LAK gives ZrTa2Si6 (space group C222, no. 21) (under biaxial strain of -2.4% in the (010) plane) a calculated VBM–CBM gap of 0.00 eV.
SevenNet-l3i5 (machine-learned potential) predicts that CdZnO2 (space group P3m1, no. 156) (uniaxial ε_[0001] = -3%, ε⊥ = 0) has a lowest zone-center optical phonon frequency (negative if imaginary) of 31.95 1/cm.
r2SCAN meta-GGA predicts that Si5GeP8 (space group Cc, no. 9) has an average volume per atom of 20.7 Å³ per atom.
EAM (force field) gives FePt2Pd (space group Pmmm, no. 47) a lowest zone-center optical phonon frequency (negative if imaginary) of 71.80 1/cm.
DFT (PBEsol) predicts that Ru3Co2Ga5 (space group R-3m, no. 166) (remark: doubtful: it includes the strain energy of another functional's geometry) has a ΔHf of -0.30 eV atom⁻¹.
PBE+U predicts that RbV3Ge2O9 (space group P63/mmc, no. 194) has an average volume per atom of 14.5 Å³ per atom.
rSCAN gives Au3PdCu4Sn4 (space group Amm2, no. 38) an average volume per atom of 17.7 Å³ per atom.
DFT-LDA predicts that Y2ScNbO7 (space group Cm, no. 8) (under biaxial strain of -2.4% in the (010) plane) has a calculated VBM–CBM gap of 4.03 eV.